First-principles data

[rVV10] krypton in #225: electron effective mass = 0.42 electron masses; vs measured: Kr (solid, Fm-3m): electron mass = 0.5 m_e (from Wannier series of methyl iodide impurity, impurity absorption spectra)
[r²SCAN] Mn5SeTe4 in I-4m2 (remark: not the ground state): shear modulus (Hill average) = 12.87 GPa, Young's modulus (Hill average) = 35.24 GPa, elastic constant C11 = 65.94 GPa, elastic constant C12 = 30.00 GPa, elastic constant C13 = 39.62 GPa, elastic constant C33 = 54.00 GPa
[WC] Sn3SeTe2 in #164, uniaxial strain ε = +0.5% along [0001]: volume = 29.3 Å³ per atom
[PBEsol+DMFT] mu-Mo6Co7: calculated band gap = 0.00 eV
[MACE-MPA-0 (machine-learned potential)] Pb2SnHf3O9 in #65: lowest optical phonon at the zone centre (negative if imaginary) = -135.9 cm⁻¹
[rVV10] C2H18CdN2O12S2 in P-1, at 1 GPa (remark: doubtful: the cell isn't fully relaxed): electron effective mass = 0.81 electron masses
[HSE06] Rb2K2HgP2 in R-3m: calculated smallest direct gap = 1.689 eV
[vdW-DF] LuHBrI in P-3m1, P-3m1 order with 15% unlike pairs (remark: doubtful: it includes the strain energy of another functional's geometry): energy relative to the P-3m1 order with 10% unlike pairs = 0.726 meV/atom